DFT results

Ge2 Ru1 Tl3 Y3 (P-62m, hexagonal)
functional: hybrid DFT (HSE06)
E_f: -0.53 eV/atom

Ag1 Br4 Ca1 (I4/mcm, tetragonal)
functional: SevenNet-l3i5 (machine-learned potential)
E_f: -1.16 eV/atom

C1 In2 Sn1 (P63/mmc, hexagonal)
functional: MACE-MPA-0 (machine-learned potential)
E_f: 0.66 eV/atom

Cu2 La1 Na1 Sb2 (P-3m1, trigonal)
functional: TM
remark: doubtful: it includes the strain energy of another functional's geometry
E_f: -0.53 eV/atom

Al3 Mg1 Rh4 (Cmmm, orthorhombic)
functional: MS-PBEl
remark: doubtful: it includes the strain energy of another functional's geometry
E_f: -1.07 eV/atom

Ca2 F2 Te1 (P-3m1, trigonal)
functional: DFT (LDA)
E_f: -3.09 eV/atom

Ga1 In2 Se2 Te1 (Cm, monoclinic)
functional: N12
remark: doubtful: it includes the strain energy of another functional's geometry
E_f: -0.39 eV/atom

Nb1 Se10 Sn2 Zr2 (P3m1, trigonal)
functional: MACE-MPA-0 (machine-learned potential)
remark: doubtful: it includes the strain energy of another functional's geometry
E_f: -0.81 eV/atom

Al2 Fe2 Si1 (P-3m1, trigonal)
functional: MACE-MPA-0 (machine-learned potential)
E_f: -0.35 eV/atom

Co1 Si1 Ta1 (P-42m, tetragonal)
functional: DFT (LDA)
remark: doubtful: it includes the strain energy of another functional's geometry
E_f: -0.37 eV/atom

Mg1 Se1 Te2 Zn2 (P3m1, trigonal)
functional: DFT (r2SCAN)
E_f: -0.78 eV/atom

In5 Lu3 (Cmmm, orthorhombic)
functional: MACE-MPA-0 (machine-learned potential)
E_f: -0.37 eV/atom

Al1 Ga1 Ir2 Zr2 (P-6m2, hexagonal)
functional: AM05
remark: doubtful: it relaxed to a cell whose proportions differ from the given one's by over 8%
E_f: -0.77 eV/atom

Sc2 Se1 Si1 (R-3m, rhombohedral)
functional: optB86b-vdW
remark: doubtful: it includes the strain energy of another functional's geometry
E_f: -1.23 eV/atom

Ag4 Ba2 Cu1 Ge3 (P-4m2, tetragonal)
functional: WC
remark: doubtful: it includes the strain energy of another functional's geometry
E_f: -0.26 eV/atom

Mn5 Ru1 (Amm2, orthorhombic)
functional: DFT-PBEsol
E_f: -0.01 eV/atom

TaNb2W4Cr (R-3m)
functional: MACE-MPA-0 (machine-learned potential)
E_f: -0.01 eV/atom

Ir1 Sn1 (R-3m, rhombohedral)
functional: DFT-PBEsol
E_f: 0.06 eV/atom

Co1 Mo1 Ta1 Ti1 (F-43m, cubic)
functional: RPA@r2SCAN
E_f: -0.20 eV/atom

O8 Pt1 S2 (C2/m, monoclinic)
functional: rev-vdW-DF2
E_f: -1.06 eV/atom

TaV3Ir2Co4 (Pmc21)
functional: BEEF-vdW
remark: doubtful: it includes the strain energy of another functional's geometry
E_f: -0.24 eV/atom

Zr3TiTe8 (C2/m)
functional: SCAN+rVV10
remark: doubtful: it includes the strain energy of another functional's geometry
E_f: -0.90 eV/atom

Au1 Sb1 Sn1 (P3m1, trigonal)
functional: r2SCAN-L
E_f: -0.02 eV/atom

Cs3RbK2Sb2 (P3m1)
functional: DFT-PBEsol
E_f: -0.41 eV/atom